First-principles data

## a-HfSrOxNy (Hf:Sr = 72:28, O:N = 71:29)
r²SCAN+rVV10 results
remark: a learned potential made the glass; this method failed its lab check; its conductivities tend to be low
κAF at 600 K: 0.797 W/m-K

## amorphous As50Se34Te16
r²SCAN+rVV10 results
remark: a learned potential made the glass; this method failed its lab check; its conductivities tend to be low
κAF at 600 K: 0.144 W/m-K

## a-Hf₀.₅Lu₀.₂₈La₀.₂₂O₁.₇₅
r²SCAN+rVV10 results
remark: a learned potential made the glass; this method failed its lab check; its conductivities tend to be low
κAF at 100 K: 0.406 W/m-K
κAF at 150 K: 0.543 W/m-K
κAF at 200 K: 0.642 W/m-K
κAF at 250 K: 0.713 W/m-K
κAF at 400 K: 0.821 W/m-K
κAF at 500 K: 0.853 W/m-K

## amorphous Si70La13Zr10P7 oxide
r²SCAN+rVV10 results
remark: a learned potential made the glass; this method failed its lab check; its conductivities tend to be low
κAF at 600 K: 0.812 W/m-K

## a-Si₀.₇₁Sr₀.₁₉La₀.₁O₁.₇₆
r²SCAN+rVV10 results
remark: a learned potential made the glass; this method failed its lab check; its conductivities tend to be low
κAF at 600 K: 0.781 W/m-K

## a-SiOxNy (O:N = 60:40)
r²SCAN+rVV10 results
remark: a learned potential made the glass; this method failed its lab check; its conductivities tend to be low
κAF at 100 K: 0.463 W/m-K
κAF at 150 K: 0.711 W/m-K
κAF at 200 K: 0.898 W/m-K
κAF at 250 K: 1.04 W/m-K
κAF at 400 K: 1.29 W/m-K
κAF at 500 K: 1.38 W/m-K

## a-As₁₈Se₄₁Si₂₃Te₁₈
r²SCAN+rVV10 results
remark: a learned potential made the glass; this method failed its lab check; its conductivities tend to be low
κAF at 100 K: 0.114 W/m-K
κAF at 150 K: 0.122 W/m-K
κAF at 200 K: 0.126 W/m-K
κAF at 250 K: 0.129 W/m-K
κAF at 400 K: 0.132 W/m-K
κAF at 500 K: 0.133 W/m-K

## amorphous Al50Hf50 oxide
r²SCAN+rVV10 results
remark: a learned potential made the glass; this method failed its lab check; its conductivities tend to be low
κAF at 100 K: 0.377 W/m-K
κAF at 150 K: 0.562 W/m-K
κAF at 200 K: 0.711 W/m-K
κAF at 250 K: 0.825 W/m-K
κAF at 400 K: 1.02 W/m-K
κAF at 500 K: 1.08 W/m-K

## amorphous Se
r²SCAN+rVV10 results
remark: a learned potential made the glass; this method failed its lab check; its conductivities tend to be low
κAF at 100 K: 0.123 W/m-K
κAF at 150 K: 0.128 W/m-K
κAF at 200 K: 0.130 W/m-K
κAF at 250 K: 0.132 W/m-K
κAF at 400 K: 0.133 W/m-K
κAF at 500 K: 0.133 W/m-K

## a-In₀.₄Sn₀.₃₄Si₀.₂₆O₁.₈
r²SCAN+rVV10 results
remark: a learned potential made the glass; this method failed its lab check; its conductivities tend to be low
κAF at 600 K: 0.767 W/m-K

## a-Zn₀.₆₅In₀.₂₅Al₀.₁O₁.₁₇₅
r²SCAN+rVV10 results
remark: a learned potential made the glass; this method failed its lab check; its conductivities tend to be low
κAF at 100 K: 0.451 W/m-K
κAF at 150 K: 0.582 W/m-K
κAF at 200 K: 0.671 W/m-K
κAF at 250 K: 0.730 W/m-K
κAF at 400 K: 0.819 W/m-K
κAF at 500 K: 0.845 W/m-K

## a-As₂₇Se₇₃
r²SCAN+rVV10 results
remark: a learned potential made the glass; this method failed its lab check; its conductivities tend to be low
κAF at 600 K: 0.145 W/m-K

## amorphous As43S57
r²SCAN+rVV10 results
remark: a learned potential made the glass; this method failed its lab check; its conductivities tend to be low
κAF at 100 K: 0.151 W/m-K
κAF at 150 K: 0.169 W/m-K
κAF at 200 K: 0.178 W/m-K
κAF at 250 K: 0.184 W/m-K
κAF at 400 K: 0.191 W/m-K
κAF at 500 K: 0.192 W/m-K

## a-Si₀.₄₉Al₀.₃₂P₀.₁₉O₁.₉₃₅
r²SCAN+rVV10 results
remark: a learned potential made the glass; this method failed its lab check; its conductivities tend to be low
κAF at 100 K: 0.443 W/m-K
κAF at 150 K: 0.614 W/m-K
κAF at 200 K: 0.733 W/m-K
κAF at 250 K: 0.820 W/m-K
κAF at 400 K: 0.975 W/m-K
κAF at 500 K: 1.03 W/m-K

## a-Mg₀.₃₆Al₀.₃₅Hf₀.₂₉O₁.₄₆₅
r²SCAN+rVV10 results
remark: a learned potential made the glass; this method failed its lab check; its conductivities tend to be low
κAF at 600 K: 1.22 W/m-K

## a-Bi₀.₅Ta₀.₅O₂
r²SCAN+rVV10 results
remark: a learned potential made the glass; this method failed its lab check; its conductivities tend to be low
κAF at 600 K: 0.662 W/m-K

## a-Zn₀.₅In₀.₃₉Sn₀.₁₁O₁.₃
r²SCAN+rVV10 results
remark: a learned potential made the glass; this method failed its lab check; its conductivities tend to be low
κAF at 100 K: 0.453 W/m-K
κAF at 150 K: 0.583 W/m-K
κAF at 200 K: 0.669 W/m-K
κAF at 250 K: 0.727 W/m-K
κAF at 400 K: 0.814 W/m-K
κAF at 500 K: 0.839 W/m-K

## a-SiO2-MgO-GeO2 (molar ratio 66:20:14)
r²SCAN+rVV10 results
remark: a learned potential made the glass; the cells have voids; this method failed its lab check; its conductivities tend to be low
κAF at 600 K: 1.01 W/m-K

## a-Si₀.₇₄Y₀.₁₅Ge₀.₁₁O₁.₉₂₅
r²SCAN+rVV10 results
remark: a learned potential made the glass; this method failed its lab check; its conductivities tend to be low
κAF at 600 K: 0.902 W/m-K

## a-Al₀.₈₄Si₀.₁₆O₁.₅₈
r²SCAN+rVV10 results
remark: a learned potential made the glass; this method failed its lab check; its conductivities tend to be low
κAF at 600 K: 1.68 W/m-K

## amorphous Sb27As17Ge12Se44
r²SCAN+rVV10 results
remark: a learned potential made the glass; this method failed its lab check; its conductivities tend to be low
κAF at 600 K: 0.151 W/m-K

## a-O₀.₆Al₀.₄
r²SCAN+rVV10 results
remark: a learned potential made the glass; this method failed its lab check; its conductivities tend to be low
κAF at 600 K: 1.93 W/m-K

## a-Hf₀.₆₄Al₀.₂₉Zr₀.₀₇O₁.₈₅₅
r²SCAN+rVV10 results
remark: a learned potential made the glass; this method failed its lab check; its conductivities tend to be low
κAF at 100 K: 0.393 W/m-K
κAF at 150 K: 0.564 W/m-K
κAF at 200 K: 0.698 W/m-K
κAF at 250 K: 0.799 W/m-K
κAF at 400 K: 0.966 W/m-K
κAF at 500 K: 1.02 W/m-K

## a-Ga₀.₃In₀.₂₉Sn₀.₂₉Zn₀.₁₂O₁.₅₈₅
r²SCAN+rVV10 results
remark: a learned potential made the glass; this method failed its lab check; its conductivities tend to be low
κAF at 600 K: 0.937 W/m-K

## a-SiMgOxNy (Si:Mg = 83:17, O:N = 33:67)
r²SCAN+rVV10 results
remark: a learned potential made the glass; this method failed its lab check; its conductivities tend to be low
κAF at 600 K: 1.54 W/m-K

## a-Sn₀.₇₄In₀.₁₅Zn₀.₁₁O₁.₈₁
r²SCAN+rVV10 results
remark: a learned potential made the glass; this method failed its lab check; its conductivities tend to be low
κAF at 100 K: 0.438 W/m-K
κAF at 150 K: 0.586 W/m-K
κAF at 200 K: 0.690 W/m-K
κAF at 250 K: 0.763 W/m-K
κAF at 400 K: 0.878 W/m-K
κAF at 500 K: 0.913 W/m-K

## a-Ge₁₂Sb₁₉Se₃₁Te₃₈
r²SCAN+rVV10 results
remark: a learned potential made the glass; this method failed its lab check; its conductivities tend to be low
κAF at 600 K: 0.140 W/m-K

## amorphous Sb50S50
r²SCAN+rVV10 results
remark: a learned potential made the glass; this method failed its lab check; its conductivities tend to be low
κAF at 600 K: 0.190 W/m-K

## a-H₈N₂₁O₇Si₆₄ (2.140 g/cm3)
r²SCAN+rVV10 results
remark: a learned potential made the glass; this method failed its lab check; its conductivities tend to be low
κAF at 600 K: 0.714 W/m-K

## a-Y₀.₅₄Hf₀.₄₆O₁.₇₃
r²SCAN+rVV10 results
remark: a learned potential made the glass; this method failed its lab check; its conductivities tend to be low
κAF at 100 K: 0.435 W/m-K
κAF at 150 K: 0.597 W/m-K
κAF at 200 K: 0.712 W/m-K
κAF at 250 K: 0.790 W/m-K
κAF at 400 K: 0.909 W/m-K
κAF at 500 K: 0.944 W/m-K

## amorphous Sn69In24Al7 oxide
r²SCAN+rVV10 results
remark: a learned potential made the glass; this method failed its lab check; its conductivities tend to be low
κAF at 100 K: 0.431 W/m-K
κAF at 150 K: 0.574 W/m-K
κAF at 200 K: 0.676 W/m-K
κAF at 250 K: 0.749 W/m-K
κAF at 400 K: 0.863 W/m-K
κAF at 500 K: 0.898 W/m-K

## a-As₂₅Ge₂₄Te₅₁
r²SCAN+rVV10 results
remark: a learned potential made the glass; this method failed its lab check; its conductivities tend to be low
κAF at 100 K: 0.128 W/m-K
κAF at 150 K: 0.133 W/m-K
κAF at 200 K: 0.135 W/m-K
κAF at 250 K: 0.137 W/m-K
κAF at 400 K: 0.138 W/m-K
κAF at 500 K: 0.138 W/m-K